Simulation summary

Compound	Space group	System	Theory	Result
2H-tungsten diselenide	-	-1% biaxial strain in the (0001) plane	GFN1-xTB (tight binding)	conduction-band effective mass 0.51 m0
thortveitite (Sc2Si2O7)	C2/m	+2% biaxial strain in the (001) plane	PBEsol	conduction-band effective mass 2.03 m0
clinopyroxene magnesium metagermanate	-	+2.4% uniaxial strain along [001]	LDA	conduction-band effective mass 0.35 m0
H$_{2}$MgO$_{5}$Se	C2/c, no. 15	on the lattice of MgH2SO5	r²SCAN	calculated energy gap 4.80 eV